First-principles data

r²SCAN gives Ba₄Ag₃Sn in Pmm2, #25 an unscreened Drude ħω_p of 2.27 eV, a lowest bare plasma energy over all polarisations of 1.38 eV, a lowest plasmon frequency of 7.89 eV, a plasmonic quality factor −ε1/ε2 at 633 nm of 0.34, a total solar absorptance of an opaque surface of 49 % and a VLT (10 nm film) of 45 %.
r²SCAN gives BaCr6S8 in R-3 a site-averaged Cr spin moment (incl. induced contributions) of 3.09 μB.
r2SCAN shifted to the HSE06 gap gives brannerite-type ZnV₂O₆ an absorption threshold for vertical transitions at α = 1 μm⁻¹ of 3.86 eV, a calculated absorption threshold measured from the band-gap energy of 0.04 eV, an absorption threshold for vertical transitions at α = 10 μm⁻¹ of 4.35 eV, a linear absorption coefficient (direct transitions, 589 nm) of 0.00 per μm and a η_max of an ideal 0.5 μm thick solar cell (direct transitions only) of 0.1 %.
r2SCAN+rVV10 gives C₁₅H₁₂BF₄N₃O in P1̄, #2 a hole effective mass at 27° from [11̄0] of 5.4 mₑ, a hole effective mass at 11° from [101̄] of 22 mₑ and a hole effective mass at 7° from [111] of 38 mₑ.
r²SCAN gives TiIr₂Al₈ in Immm, #71 a per-atom electron population of the occupied Ti(3d) states of 3.2, an occupied Ti 3d band centre relative to EF of -1.31 eV, a per-atom electron population of the occupied Ir(5d) states of 8.2, an occupied Ir 5d band centre relative to EF of -3.45 eV, a per-atom electron population of the occupied Al(3p) states of 2.1 and an occupied Al 3p band centre relative to EF of -4.00 eV.
r²SCAN gives Sc₂PdAl in Fm3̄m, #225 a Fermi-level density of states of 0.57 per eV per atom.
r2SCAN+rVV10 predicts that C12H16CdN2O10 in P-1 has an energy above the ground-state hull of 151 meV per atom, a cohesive energy (E_coh) of 4.76 eV atom⁻¹ and a ρ_calc of 2.11 g/cm^3.
r²SCAN gives the 155Gd Mössbauer effect in Gd(OH)Se in P2₁/m, #11 a δ(Gd) relative to the SmPd₃ source of 0.54 mm/s, an electric quadrupole interaction parameter eQV_zz for gadolinium of 3.97 mm/s, an electric field gradient Vzz at Gd of 9.02 ×10²¹ V/m² and an EFG asymmetry parameter η at the Gd site of 0.26.
HSE06 gives C₃₂H₂₈CaO₁₄PbS₄ in C2/m, #12 a calculated electronic band gap of 3.6 eV.
r²SCAN gives RbAg₂TiF₈ in P1̄, #2 a per-atom electron population of the occupied Rb(4p) states of 6.0, a centroid of the occupied Rb 4p PDOS (E_VBM = 0) of -8.55 eV, a per-atom electron population of the occupied Ag(4d) states of 9.6, a centroid of the occupied Ag 4d PDOS (E_VBM = 0) of -1.89 eV, a per-atom electron population of the occupied Ti(3d) states of 1.7 and a centroid of the occupied Ti 3d PDOS (E_VBM = 0) of -5.17 eV.
r2SCAN+U+rVV10 shifted to the HSE06 gap gives Na₂AgCrBr₆ in R3, #146 a calculated absorption threshold measured from the band-gap energy of 0.23 eV, an absorption threshold for vertical transitions at α = 10 μm⁻¹ of 2.64 eV, a linear absorption coefficient (direct transitions, 589 nm) of 0.00 per μm and a η_max of an ideal 0.5 μm thick solar cell (direct transitions only) of 10.8 %.
r²SCAN gives Hf₂ZrGeO₈ in I4̄2m, #121 an average Bader charge of Hf of 2.74 e, an average Bader charge of Zr of 2.74 e, an average Bader charge of Ge of 2.49 e and an average Bader charge of O of -1.34 e.
r²SCAN gives Sr6Ag5Sn in Cmmm a Drude plasma energy ħΩ_p of 3.19 eV, an RMS Fermi velocity of 4.47 ×10⁵ m/s, a ρ·λ of 23.7 ×10⁻¹⁶ Ω m², a lowest Drude plasma frequency of 3.12 eV, a maximum plasma frequency of 3.25 eV and a ρλ product along the best axis of 22.4 ×10⁻¹⁶ Ω m².
r²SCAN gives Pt₅Ag₇ in Pm, #6 a Drude plasma energy ħΩ_p of 5.08 eV, an RMS Fermi velocity of 6.39 ×10⁵ m/s, a ρ·λ of 13.1 ×10⁻¹⁶ Ω m², a lowest Drude plasma frequency of 4.12 eV, a maximum plasma frequency of 6.20 eV and a ρλ product along the best axis of 8.68 ×10⁻¹⁶ Ω m².
r2SCAN+U gives V₄O₅F₇ in P1, #1 a DOS effective mass md* of the conduction band of 5.8 mₑ, an effective density of states at the conduction band edge at room temperature of 3.5e+20 cm^-3, an E(next same-spin CB) − E(lowest CB) of 0.10 eV, a mh* of 23 mₑ, a m*_DOS,h of 17 mₑ and a Nv at room temperature of 1.8e+21 cm^-3.
r²SCAN gives GaSbO₄ in I4₁md, #109 an electric field gradient Vzz at Ga of 2.81 ×10²¹ V/m², an EFG asymmetry parameter η at the Ga site of 0.16, a Ga quadrupolar coupling magnitude of 11.6 MHz, a frequency of the uppermost Ga NQR line of 5.84 MHz, an electric field gradient Vzz at Sb of 6.73 ×10²¹ V/m² and an EFG asymmetry parameter η at the Sb site of 0.81.
r²SCAN gives La2Rh3PdIn2 in P3m1 a per-atom electron population of the occupied La(5d) states of 2.0, an occupied La 5d band centre relative to EF of -2.36 eV, a per-atom electron population of the occupied La(4f) states of 0.2, an occupied La 4f band centre relative to EF of -1.75 eV, a per-atom electron population of the occupied Rh(4d) states of 8.4 and an occupied Rh 4d band centre relative to EF of -1.92 eV.
r²SCAN gives CaLa₂HfO₆ in R3, #146 a volume of 15 Å^3/atom.
r²SCAN predicts that Mg₂PtSi₂ in C2/m, #12 has a Fermi-level DOS including spin-orbit effects of 0.25 per eV per atom and a cohesive energy Ec including the spin-orbit interaction of 4.09 eV atom⁻¹.
r2SCAN+U gives MoP₂O₇ in C2/c, #15 a saturation magnetic polarisation Js of 0.19 T.
r²SCAN predicts that Pt₂CuZn₄ in P2₁/c, #14 has a formation energy from the elements of -0.3 eV atom⁻¹.
r²SCAN gives Co₆Zn₂CN in P4/mmm, #123 a ρλ product along the least favorable axis of 16.5 ×10⁻¹⁶ Ω m² and a spin polarization P of the electric current of 18 %.
r²SCAN gives FeZnGe in Pmmm, #47 a mean atoms-in-molecules (AIM) basin volume for Fe of 12.2 Å³, a mean atoms-in-molecules (AIM) basin volume for Zn of 15.8 Å³ and a mean atoms-in-molecules (AIM) basin volume for Ge of 18.6 Å³.
r2SCAN+rVV10 shifted to the HSE06 gap predicts that RbLa₂Br₇ in Cmmm, #65 has an absorption threshold for vertical transitions at α = 1 μm⁻¹ of 4.53 eV, a calculated absorption threshold measured from the band-gap energy of 0.27 eV, an absorption threshold for vertical transitions at α = 10 μm⁻¹ of 5.29 eV, a linear absorption coefficient (direct transitions, 589 nm) of 0.00 per μm and a η_max of an ideal 0.5 μm thick solar cell (direct transitions only) of 0.0 %.
HSE06 predicts that TaTcS₄ in Pm, #6 has a calculated electronic band gap of 1.0 eV.
r²SCAN gives CaAl4S7 in Pmn21 a DOS effective mass md* of the conduction band of 0.91 mₑ, an effective density of states at the conduction band edge at room temperature of 2.2e+19 cm^-3, an E_CB2 − E_CB1 of 0.05 eV, a mh* of 2.9 mₑ, a m*_DOS,h of 4.6 mₑ and a Nv at room temperature of 2.4e+20 cm^-3.
r²SCAN predicts that Na₂CuPS₄ in I4̄, #82 has a minimum P–S interatomic distance of 2.06 Å, a minimum Cu–S interatomic distance of 2.29 Å and a minimum Na–S interatomic distance of 2.73 Å.
r2SCAN+rVV10 gives CuV2Te4 in Fd-3m a magnitude of the V spin magnetic moment with spin-orbit coupling of 1.96 μB and a total spin magnetic moment with spin-orbit coupling of 3.59 μB per formula unit.
r2SCAN+rVV10 predicts that Ga₂SnBi₂ in P4/mbm, #127 has a volume-normalized absorption cross section of a small nanosphere in water (400–700 nm) of 6.8 μm²/μm³ and a volume-normalized absorption cross section of a small nanosphere in water (700–1350 nm) of 1.7 μm²/μm³.
r²SCAN gives Y₂PtSi₃ in Fmmm, #69 a nearest-neighbour spacing d(Si–Si) of 2.33 Å, a minimum Pt–Si interatomic distance of 2.34 Å, a minimum Y–Si interatomic distance of 3.09 Å and a minimum Y–Pt interatomic distance of 3.11 Å.
r²SCAN gives Cr₅Ir in Cmmm, #65 an Ir local moment of 0.17 μB.
r²SCAN gives La₂RhAuC in P4/mmm, #123 a per-atom electron population of the occupied Au(5d) states of 9.6, an occupied Au 5d band centre relative to EF of -4.78 eV, a per-atom electron population of the occupied C(2p) states of 3.2 and an occupied C 2p band centre relative to EF of -3.22 eV.